Calculated properties

amorphous Sn–Ga–Te (15 at.% Sn, 11 at.% Ga and 74 at.% Te) was studied in r2SCAN with HSE06's shift (remark: a learned potential made the glass), where its n at 1550 nm equals 4.582.
Within r2SCAN, amorphous Zn54In35Zr11 oxide (remark: a learned potential made the glass) is found to have a low-frequency dielectric constant of 16.9.
Within r2SCAN with HSE06's shift, amorphous Ge45S55 (remark: a learned potential made the glass; this method failed a lab check: Tauc gap, between like materials) is found to have a computed Tauc optical gap of 1.33 eV.
Within r2SCAN, amorphous HfScLaOx (Hf:Sc:La = 48:36:16) (remark: a learned potential made the glass) is found to have a low-frequency dielectric constant of 23.8.
Within r2SCAN+rVV10, amorphous Al-Hf-Sr-O-N (cation ratio Al:Hf:Sr = 55:26:19, N/(N+O) = 0.47) (remark: a learned potential made the glass) is found to have a mass density of 5.378 g/cm^3, a Young's modulus E of 132 GPa, a ⟨CN_cation⟩ of 4.90, an average bond length d_avg of 2.122 angstrom and an energy of formation from the elements of -2.41 eV per atom.
Within a learned potential, amorphous Ga–Ge–Se (15 at.% Ga, 37 at.% Ge and 48 at.% Se) is found to have a mass density of 4.733 g/cm^3, a number density n of 37.88 atoms/nm³ and an average coordination of 3.23.
amorphous Ta40Hf28Al16Zr16 oxide was studied in r2SCAN with HSE06's shift (remark: a learned potential made the glass), where its computed Tauc optical gap equals 4.89 eV and its n at 633 nm equals 2.058.
amorphous Ge–Te–S (19 at.% Ge, 44 at.% Te and 37 at.% S) was studied in r2SCAN+rVV10 (remark: a learned potential made the glass), where its mass density equals 4.260 g/cm^3, its Young's modulus E equals 17.8 GPa, its mean coordination number ⟨r⟩ equals 2.44, its average bond length d_avg equals 2.459 angstrom and its energy of formation from the elements equals -0.0978 eV per atom.